HfSi8Zr3 in Cm
functional: rSCAN
remark: doubtful: it includes the strain energy of another functional's geometry
ΔE_mix vs. Cmcm HfSi2 and Cmcm ZrSi2: -0.031 meV atom⁻¹